{"compound": "an extra Cl atom in amorphous W4N", "system": "in one cell, at the highest saddle of the easiest endless path, with nearby atoms W 2.25, W 2.28, W 2.40, W 2.47 Å away, without zero-point energy", "method": "RPBE on rescaled r2SCAN geometries", "remark": "not checked against measurements; a most stable site has a host atom moved to another place, and a lower one may have been missed; for H in metallic glasses such barriers are mostly above the measured ones; a learned potential made the glass", "activation energy for diffusion [eV]": 3.23}
{"compound": "an extra Cl atom in amorphous Ir45Ta55", "system": "in one cell, at the highest saddle of the easiest endless path, with nearby atoms Ta 2.35, Ir 2.38, Ta 2.38, Ta 2.39, Ir 2.50, Ta 2.91 Å away, without zero-point energy", "method": "PBEsol on rescaled r2SCAN geometries", "remark": "not checked against measurements; a most stable site has a host atom moved to another place, and a lower one may have been missed; for H in metallic glasses such barriers are mostly above the measured ones; a learned potential made the glass", "activation energy for diffusion [eV]": 1.84}
{"compound": "an extra Ar atom in amorphous Ta36Si14N50", "system": "in one cell, at the highest saddle of the easiest endless path, with nearby atoms N 2.45, N 2.46, Ta 2.52, N 2.54, N 2.56, Ta 2.58, Ta 2.64, Ta 3.09 Å away, without zero-point energy", "method": "r2SCAN", "remark": "not checked against measurements; the glass itself settled at a site, which makes this unsure; the chain of hops may not join up in DFT; for H in metallic glasses such barriers are mostly above the measured ones; a learned potential made the glass", "activation energy for diffusion [eV]": 5.38}
{"compound": "an extra S atom in amorphous Ta4N5", "system": "in one cell, at the highest saddle of the easiest endless path, with nearby atoms N 1.96, Ta 2.40, Ta 2.46, Ta 2.47, Ta 2.76 Å away, without zero-point energy", "method": "r2SCAN", "remark": "not checked against measurements; a most stable site has a host atom moved to another place, and a lower one may have been missed; for H in metallic glasses such barriers are mostly above the measured ones; a learned potential made the glass", "activation energy for diffusion [eV]": 3.95}
{"compound": "additional Cl atom in a-Ta4N", "system": "one cell, highest saddle on the easiest endless route, nearby Ta at 2.26, 2.26, 2.40, 2.44 Å, excluding ZPE", "method": "RPBE on rescaled r2SCAN geometries", "remark": "not checked against measurements; a most stable site has a host atom moved to another place, and a lower one may have been missed; for H in metallic glasses such barriers are mostly above the measured ones; a learned potential made the glass", "activation energy for diffusion [eV]": 2.48}
{"compound": "an extra F atom in amorphous WN", "system": "mean over cells, without zero-point energy", "method": "RPBE on rescaled r2SCAN geometries", "remark": "not checked against measurements; a cell of the glass isn't fully settled; the settled glass's own saddles weren't calculated, which makes the barrier unsure; a most stable site has a host atom moved to another place, and a lower one may have been missed; for H in metallic glasses such barriers are mostly above the measured ones; a learned potential made the glass", "activation energy for diffusion [eV]": 2.57}
{"compound": "additional Br atom in a-Ta2N", "system": "averaged over structural models, ZPE neglected", "method": "PBEsol on rescaled r2SCAN geometries", "remark": "not checked against measurements; a cell of the glass isn't fully settled; the settled glass's own saddles weren't calculated, which makes the barrier unsure; a most stable site has a host atom moved to another place, and a lower one may have been missed; an unconverged hop may be higher; a site's energy may be too low, if the glass itself settled; for H in metallic glasses such barriers are mostly above the measured ones; a learned potential made the glass", "activation energy for diffusion [eV]": 3.94}
{"compound": "additional N atom in a-W2C", "system": "in one cell, at the highest saddle of the easiest endless path, with nearby atoms W 2.04, W 2.05, W 2.07, W 2.32, W 2.37, W 2.56 Å away, without zero-point energy", "method": "RPBE on rescaled r2SCAN geometries", "remark": "not checked against measurements; a most stable site has a host atom moved to another place, and a lower one may have been missed; for H in metallic glasses such barriers are mostly above the measured ones; a learned potential made the glass", "activation energy for diffusion [eV]": 2.91}